{"compound": "FeB", "space_group": "Cmcm", "system": "(001) surface, 4.4 Å film", "method": "PBE", "net magnetization [Bohr magnetons per atom]": 0.8}
{"compound": "CoFe", "space_group": "No. 221", "method": "PBEsol", "net magnetization [Bohr magnetons per atom]": 2.2, "expt.": "saturation moment per atom 2.5 μB (0 K)"}
{"compound": "Cu2Ni2Co", "space_group": "No. 139", "method": "optB88-vdW", "net magnetization [Bohr magnetons per atom]": 0.5}
{"compound": "Au2Mn", "space_group": "No. 139", "system": "(001) surface plane, 13.0 Å film", "method": "LDA", "net magnetization [Bohr magnetons per atom]": 1.3}
{"compound": "NiCoSi2", "space_group": "No. 25", "system": "(110) surface plane, 4.3 Å film", "method": "PBE", "net magnetization [Bohr magnetons per atom]": 0.0}
{"compound": "LiCoF4", "space_group": "P21/c", "system": "(010) surface, 4.8 Å film", "method": "r2SCAN", "remark": "not the ground state", "net magnetization [Bohr magnetons per atom]": 0.7}
{"compound": "CoRh", "system": "thin (001)-oriented layer, about 8 Å thick ({10-11} on the underlying hexagonal axes), with Ru for the outermost Co", "method": "PBEsol", "net magnetization [Bohr magnetons per atom]": 0.4}
{"compound": "NbVAs2Br2", "system": "atomically thin sheet", "method": "PBEsol", "net magnetization [Bohr magnetons per atom]": 0.2}
{"compound": "protactinium(IV) bromide", "space_group": "No. 141", "method": "r2SCAN", "net magnetization [Bohr magnetons per atom]": 0.2}
{"compound": "PdCo", "system": "thin (001)-oriented layer, about 9 Å thick ({311} on the underlying cubic axes), with Pt for the outermost Pd", "method": "LDA", "net magnetization [Bohr magnetons per atom]": 1.1}
{"compound": "FeMnPBr", "space_group": "No. 25", "system": "atomically thin sheet, 3 layers", "method": "rVV10", "net magnetization [Bohr magnetons per atom]": 1.0}
{"compound": "B20 manganese silicide", "method": "PBEsol", "net magnetization [Bohr magnetons per atom]": 0.5, "expt.": "saturation moment per atom 0.2 μB (B20, spontaneous moment per Mn; helimagnetic in zero field)"}
{"compound": "Mn2LaSi2", "space_group": "No. 139", "method": "PBE", "net magnetization [Bohr magnetons per atom]": 0.7, "expt.": "saturation moment per atom 0.616 μB (ThCr2Si2 type, powder, 4.2 K, at 20 kOe, Faraday method)"}
{"compound": "Ni3Co2Fe", "space_group": "No. 99", "system": "(110) surface plane, 3.5 Å film", "method": "r2SCAN", "net magnetization [Bohr magnetons per atom]": 1.6}
{"compound": "CoPtFeMn", "space_group": "No. 99", "system": "(110) surface plane, 8.2 Å film", "method": "PBE", "net magnetization [Bohr magnetons per atom]": 2.2}
{"compound": "NbVO4", "space_group": "No. 65", "method": "PBEsol", "net magnetization [Bohr magnetons per atom]": 0.3}
{"compound": "VNbS2Se2", "system": "atomically thin sheet", "method": "PW91", "remark": "doubtful", "net magnetization [Bohr magnetons per atom]": 0.2}
{"compound": "Ni5FeCoMn", "space_group": "No. 123", "method": "revPBE", "net magnetization [Bohr magnetons per atom]": 1.3}
{"compound": "modderite (cobalt monoarsenide)", "method": "PBE", "net magnetization [Bohr magnetons per atom]": 0.1}
{"compound": "PbO-type ferrous telluride", "system": "atomically thin sheet, 4 layers", "method": "rev-vdW-DF2", "net magnetization [Bohr magnetons per atom]": 1.0}
{"compound": "bcc elemental iron", "space_group": "No. 229", "system": "(111) surface plane, 5.7 Å film", "method": "PBEsol", "net magnetization [Bohr magnetons per atom]": 2.7}
{"compound": "Ni3VTe8", "space_group": "No. 12", "method": "rVV10", "net magnetization [Bohr magnetons per atom]": 0.2}
{"compound": "VGeO4", "space_group": "No. 65", "system": "(010) surface plane, 12.9 Å film", "method": "PBE", "net magnetization [Bohr magnetons per atom]": 0.2}
{"compound": "Ru2BiTiO6", "space_group": "No. 146", "method": "HSEsol", "net magnetization [Bohr magnetons per atom]": 0.1}
{"compound": "Na2MgMn3O8", "space_group": "R-3m", "method": "HSE03", "net magnetization [Bohr magnetons per atom]": 0.6}
{"compound": "dicobalt boride", "space_group": "No. 140", "system": "(101) surface plane, 8.1 Å film", "method": "revPBE", "net magnetization [Bohr magnetons per atom]": 0.7}
{"compound": "Fe2CoNi", "space_group": "P4/mmm", "method": "PBE", "net magnetization [Bohr magnetons per atom]": 1.9}
{"compound": "rutile vanadium(IV) oxide", "space_group": "No. 136", "system": "(001) surface plane, 5.6 Å film", "method": "PBE", "net magnetization [Bohr magnetons per atom]": 0.3}
{"compound": "elemental chromium", "system": "thin (111)-oriented layer, about 11 Å thick, with Fe for the outermost Cr", "method": "PBEsol", "remark": "doubtful", "net magnetization [Bohr magnetons per atom]": 0.3}
{"compound": "Cu3Mn2", "space_group": "No. 12", "system": "(100) surface plane, 7.3 Å film", "method": "PBE", "net magnetization [Bohr magnetons per atom]": 1.5}
{"compound": "PdNi", "space_group": "R-3m", "system": "(10-10) surface, 6.1 Å film", "method": "PBEsol", "net magnetization [Bohr magnetons per atom]": 0.5}
{"compound": "CuSnO2", "system": "sheet", "method": "PBE+D3", "net magnetization [Bohr magnetons per atom]": 0.2}